Calculated properties

amorphous In-Zn oxide (In:Zn = 1:1), O atom (bonded to 2 In and 2 Zn at 1.97 to 2.32 Å), defect-free, quenched sample 5
functional: r2SCAN with semicore states
remark: such values missed their lab check; a learned potential made the glass
quadrupole coupling C_Q of ¹⁷O: 2.80 MHz

ordered Hf₀.₅Zr₀.₅O₂ in P1̄, K_Zr defect, chemically ordered alloy
functional: DD-RSH-CAM
remark: a charge may not be stable
transition level above valence band (-1/-2): 2.39 eV
transition level below conduction band (-1/-2): 4.14 eV
transition level above valence band (-2/-3): 2.39 eV
transition level below conduction band (-2/-3): 4.14 eV

bare buckled-dimer Ge(100)-p(2×2) surface, band of the rock of CH3 bonded to C (mixed with the skeletal bend at N bonded to two C and Hf; skeletal bend at Hf bonded to two Ge and three N; the 3rd highest in wavenumber of 3 such; one mode per cell) at the reacting site after the step Hf(NEtMe)4 → Hf(NEtMe)3* + NEtMe*, cell covering 1.3 square nanometres
functional: rev-vdW-DF2
remark: not checked against measurements; the product may have lower forms
infrared intensity (per cell, field normal to the surface): 5.2 km/mol

outward O diffusion at Ir(111), adsorbed oxygen at 15.5 atoms per nm² (9 per cell), only the most loosely bound atom below the surface, moving from its most favorable site between 2.15 and 4.3 Å deep to the most favorable one at most 2.15 Å deep
functional: r2SCAN+rVV10 + harmonic transition-state theory on rescaled rev-vdW-DF2 geometries and vibrations
remark: not checked against measurements; a lower route may have been missed; the saddle leads to a state with a displaced host atom
log10 of the rate constant in s⁻¹ (200 °C): -13.5
log10 of the rate constant in s⁻¹ (300 °C): -8.9
log10 of the rate constant in s⁻¹ (400 °C): -5.6

β-gallia in C2/m, (N_O + Li_Ga) complex, charge +2, spin 1/2, on the Ga site with 4 O at a mean 1.84 Å and the O site with 3 Ga at a mean 1.87 Å, about C1 symmetry, nucleus: O with 1 N at 1.34 Å, 1 Li at 1.88 Å and 1 Ga at 2.15 Å, 1.34 Å from the atom with the most spin
functional: HSE06
principal ¹⁷O hyperfine value (smallest in size): 13.3 MHz
principal ¹⁷O hyperfine value (middle in size): 16.0 MHz
principal ¹⁷O hyperfine value (largest in size): -88.9 MHz
core-polarization part of the isotropic ¹⁷O hyperfine coupling: 26.9 MHz

ordered Mg₀.₅Zn₀.₅O in Pmc2₁, Al_Mg defect, chemically ordered alloy
functional: HSE06
remark: a further charge may be stable; this method missed its lab check
highest stable charge: 1 e
lowest stable charge: 0.00 e

gas-phase dissociative ionization e⁻ + Ta(NMe2)2 → Ta(NMe2) + NMe2⁺ (rearranged) + 2 e⁻
functional: r2SCAN-D4//ωB97X-D3(BJ)
remark: not checked against measurements
thermochemical threshold energy at 0 K: 9.68 eV

Al7BN8 in Cm, interstitial Au, an ordered alloy
functional: DD-RSH-CAM
remark: a lower state may be missing; a further charge may be stable; this method missed its lab check
highest stable charge: 3 e

monoclinic hafnium dioxide, (V_O + Zr_Hf) complex, charge +1, spin 1/2, on the O site with 3 Hf at a mean 2.08 Å, about C1 symmetry, nucleus: O with 3 Hf at 2.06 to 2.10 Å, 3.62 Å from the atom with the most spin
functional: DD-PBE0 on HSE06 geometries
isotropic ¹⁷O hyperfine coupling a: -10.0 MHz
axial ¹⁷O hyperfine coupling b (A∥ = a + 2b): -2.97 MHz
quadrupole coupling eQVzz/h of ¹⁷O: 0.75 MHz
net spin on the atom (in its Voronoi cell): 0.042 electrons

gaseous MnF3, name: manganese trifluoride
functional: binary-encounter-Bethe (BEB) theory on G0W0 levels//ωB97X-D3(BJ)
remark: not checked against measurements
total electron-impact ionization cross section at 15 eV: 0.0744 Å²
total electron-impact ionization cross section at 20 eV: 1.16 Å²
total electron-impact ionization cross section at 30 eV: 3.20 Å²
total electron-impact ionization cross section at 50 eV: 5.39 Å²
total electron-impact ionization cross section at 70 eV: 6.35 Å²
total electron-impact ionization cross section at 100 eV: 6.88 Å²

ordered GeSe₀.₇₅S₀.₂₅ in P1̄, K_Ge defect, at the 2i position of the ordered alloy, a site surrounded by 1 S and 2 Se atoms at 2.53 Å on average
functional: DD-RSH-CAM
distance from the K atom to its nearest neighbour, S (charge -1): 3.07 Å
displacement of the K atom from the lattice site (charge -1): 0.52 Å

the gas-phase ligand exchange NiHCl + SiH4 → NiH2 + SiH3Cl
functional: ωB97M-V//ωB97X-D3(BJ)
remark: not checked against measurements; a ground state's spin is unsure
reaction enthalpy at 298 K: 60.5 kJ/mol
Gibbs energy of reaction at 100 °C and 1 bar: 59.8 kJ/mol
Gibbs energy of reaction at 200 °C and 1 bar: 59.6 kJ/mol
Gibbs energy of reaction at 300 °C and 1 bar: 59.3 kJ/mol
Gibbs energy of reaction at 400 °C and 1 bar: 59.0 kJ/mol